Simulation summary

PET-OMat-S (machine-learned potential) run on MnNiF₄ in Cmmm (remark: not the ground state; without LO-TO splitting) finished: top optical phonon = 483 cm⁻¹
SevenNet-0+D3(BJ) (machine-learned potential) run on Mg₄Zr₂SnSiN₈ in P1 (remark: without LO-TO splitting) finished: top optical phonon = 786 cm⁻¹
DFT-PBEsol run on ZrVN₂ in P3̄m1 (remark: without LO-TO splitting) finished: top optical phonon = 575 cm⁻¹
r2SCAN+rVV10 run on CdZnS2 in P3m1 (remark: without LO-TO splitting) finished: top optical phonon = 332 cm⁻¹
DFT-PBEsol run on HfSnO₄ in P4̄2₁m (remark: without LO-TO splitting) finished: top optical phonon = 770 cm⁻¹
MACE-MPA-0+D3(BJ) (machine-learned potential) run on HfPtS2Se2 in P2/m (remark: without LO-TO splitting) finished: top optical phonon = 300 cm⁻¹
WC run on titanium monosilicide (TiSi) in Cmmm (remark: without LO-TO splitting) finished: top optical phonon = 364 cm⁻¹
RPBE run on Na2O in Pn-3m (remark: without LO-TO splitting) finished: top optical phonon = 395 cm⁻¹